Q: What does r2SCAN give for CeN2Ti (Pmmn, no. 59)?
A: The energy of formation is -1.75 eV/atom.

Task: estimate the r2SCAN, from the Fermi surface result for Sc7Ni2Ga (Pmmn).
Answer: mean plasma frequency 0.96 eV

Task: estimate the r2SCAN result for CdZnO2 (Pmc21).
Answer: volume 13.7 Å³/atom

Q: What does r2SCAN, of the electrons alone, at long wavelengths give for MgPb4S5 (R-3m, no. 166)?
A: The birefringence is 0.043 and the refractive index is 3.361.

Q: What does Boltzmann equation in PET-MAD, on a structure that the potential relaxed and DFT didn't give for GeO4Ti (Cmmm, no. 65) (temperature: 300, grain: 20)?
A: The mean lattice thermal conductivity at 300 K by the Boltzmann equation in a learned potential is 17.86 W/(m K), the lattice thermal conductivity in its best direction at 300 K by the Boltzmann equation in a learned potential is 25.27 W/(m K), the lattice thermal conductivity in its worst direction at 300 K by the Boltzmann equation in a learned potential is 12.80 W/(m K), the ratio of the best direction's lattice thermal conductivity to the worst's at 300 K by the Boltzmann equation in a learned potential is 1.97, the mean lattice thermal conductivity with one isotope of each element at 300 K by the Boltzmann equation in a learned potential is 18.15 W/(m K) and the mean width of the phonons, as a share of their frequency, at 300 K by the Boltzmann equation in a learned potential is 2.46 %.

Task: estimate the a learned potential, harmonic, on a structure that the potential relaxed and DFT didn't result for Ge2Zn3 (R-3c, no. 167).
Answer: lowest optical phonon at Γ (negative if imaginary) by a learned potential 50 cm⁻¹, highest phonon at Γ without the LO shift by a learned potential 212 cm⁻¹, lowest phonon among the waves that double the cell (negative if imaginary) by a learned potential -15 cm⁻¹, most imaginary phonon (negative, or 0 if there is none) by a learned potential -15 cm⁻¹ and top of the phonon spectrum by a learned potential 212 cm⁻¹

Q: What does PBEsol give for the (10-14) face of C3Ti2V (P6_3/mmc, no. 194)?
A: The surface energy is 2.63 J/m2.

Q: What does HSE06+D3 give for ThS2 (P-3m1)?
A: The calculated band gap is 3.58 eV.

Task: estimate the r2SCAN, quasi-harmonic to first order result for spinel Co2MgO4.
Answer: mean linear thermal expansion at 300 K by r2SCAN 4.5 10⁻⁶/K, mean linear thermal expansion from 300 to 1000 K by r2SCAN 6.4 10⁻⁶/K, mean Grüneisen parameter at 300 K by r2SCAN 0.95 and thermal pressure coefficient at 300 K by r2SCAN 2.83 MPa/K

Q: What does r2SCAN+rVV10 with independent particles and HSE06's gap, where absorption reaches 1 per μm give for TiRuTe (F-43m) (gap: HSE06, wavelength: 1550, thickness: 500) (remark: by direct transitions alone, 0.43 eV above the indirect gap)?
A: The photon energy at which absorption reaches 1 per μm is 2.10 eV.

Task: estimate the r2SCAN+U result for BaCu14O8 (P3_121, no. 152).
Answer: net moment 0.00 μB/atom

Task: estimate the r2SCAN+rVV10 result for Cs2MgHgCdTe4 (I222).
Answer: volume 37.6 Å³/atom